First-principles data

α-cristobalite SiO2(101) with 4.9 single silanols per nm², etch step (*O)3Si(OH) + COF2(g) → (*O)3SiF + COF(OH)(g) (COF2 replacing OH), 1.63 nm² cell by transition-state theory on HSE06-D3(BJ)//r²SCAN+rVV10 (remark: r2SCAN+rVV10 missed its lab check on barriers) → log10 of the rate in s⁻¹ at which a free site reacts over the barrier with the gas at 1 Torr, 25 °C -15.5, log10 of the rate in s⁻¹ at which a free site reacts over the barrier with the gas at 1 Torr, 250 °C -8.9, log10 of the rate in s⁻¹ at which a free site reacts over the barrier with the gas at 1 Torr, 600 °C -5.2, log10 of the kinetic constant in s⁻¹ for the adsorbed molecule passing over the barrier at 25 °C -10.2, log10 of the kinetic constant in s⁻¹ for the adsorbed molecule passing over the barrier at 250 °C -1.2, log10 of the kinetic constant in s⁻¹ for the adsorbed molecule passing over the barrier at 600 °C 3.5
H-covered Si(001)-2×1, reaction PH3(g) + H* → PH2* + H2(g) (exchange with a surface group; the two bonds swap partners) at a surface Si atom, 2.36 nm² slab cell by transition-state theory on ωB97M-V//r²SCAN+rVV10 (remark: not checked against measurements) → decadic logarithm of the rate per available site in 1/s, from the gas phase over the barrier, at 1 Torr and 400 °C -14.4, decadic logarithm of the rate per available site in 1/s, from the gas phase over the barrier, at 1 Torr and 600 °C -10.4, decadic logarithm of the rate per available site in 1/s, from the gas phase over the barrier, at 1 Torr and 800 °C -7.8, decadic logarithm of the rate per available site in 1/s, from the gas phase over the barrier, at 1 Torr and 1000 °C -6.0, log10[k(400 °C)/s⁻¹], starting from the adsorbed state -6.8, log10[k(600 °C)/s⁻¹], starting from the adsorbed state -2.5